Simulation summary

Calculations on CaScAl3O7 (P21) with HSE yield a net magnetic moment of 0.00 μB/atom.
With r²SCAN, we obtain for YGa (Cmcm) a density of 5.51 g/cm³, an energy above competing phases of -34 meV/atom, a cohesive energy of 4.24 eV/atom and a states at Fermi level of 0.53 per eV per atom.
With r²SCAN, we obtain for Ca₂ZrO₄ (Pmc2₁) a bulk modulus of 122 GPa.
With r²SCAN, we obtain for the (100) surface of CaRh₂O₄ (Pnma) a surface energy of 1.47 J/m2.
Calculations on Ta3Al2C (P4132) with HSE yield a calculated band gap of 0.00 eV.
With r²SCAN, we obtain for K₁₁Zr₂₄N₃₆ (P3̄1m) a volume of 14.5 Å³/atom.
With r²SCAN, we obtain for KTaO₂ (P6₃/mmc) a formation energy of -2.30 eV/atom.
With r2SCAN+rVV10, we obtain for the (010) surface of indium monochloride (InCl) (Cmcm) a surface energy of 0.18 J/m2.
With r²SCAN, we obtain for Hf6N (R-3) a net magnetic moment of 0.00 μB/atom.
Calculations on Ti₃Co₄Cu (R3̄m) with r²SCAN yield a net magnetic moment of 0.00 μB/atom.
With r²SCAN, we obtain for NbPtAl (Cmcm) a formation energy of -0.78 eV/atom.
Calculations on MgHgSeS (R3m) with r2SCAN+rVV10 yield a shear modulus of 15 GPa and a Young's modulus of 42 GPa.
Calculations on Cu₅AuGa₂Al₄O₁₂ (P2/m) with HSE yield a calculated band gap of 2.87 eV.
With r2SCAN+rVV10, we obtain for the (011) surface of Mg₃Rh₂Cu₂CdSb₄ (Pm) a surface energy of 1.16 J/m2.
Calculations on Pt2CdZn (P4/mmm) with r²SCAN yield a formation energy of -0.53 eV/atom.
Calculations on ZnAl₂₆As₂₆Te (F4̄3m) with r2SCANh yield a calculated band gap of 2.13 eV.
Calculations on CuAu-I InAlAs₂ with HSE yield a calculated least direct gap of 1.47 eV and a calculated band gap with spin-orbit coupling of 1.35 eV.
Calculations on CsRbNi12In14 (P-3m1) with r2SCAN+rVV10 yield a formation energy of -0.21 eV/atom.
Calculations on Sc₁₀Mg₅B₁₂F₃ (P31m) with r²SCAN yield a formation energy of -1.06 eV/atom.
Calculations on Zn₂Ta₃O₅N₃ (Cmc2₁) with GGA-PBEsol yield a volume of 11.8 Å³/atom.
Calculations on a neutral O vacancy (Vac_O) in In₂VO₄(AsO₄) (Amm2) (oxygen chemical potential at its upper limit) with r²SCAN yield a formation energy of 2.32 eV.
Calculations on KMo₂(PO₄)₃ (P2₁2₁2₁) with r2SCAN+U yield a calculated band gap of 1.29 eV.
Calculations on Zn₈In₃Ga₅O₂₀ (P6₃/mmc) with r²SCAN yield a depth of the self-trapped hole's level of 0.83 eV and a hole self-trapping energy of 0.21 eV.
With r²SCAN, we obtain for Zn₂Ta₂NF₁₁ (P4/mmm) a density of 4.74 g/cm³, an energy above competing phases of 53 meV/atom and a cohesive energy of 4.97 eV/atom.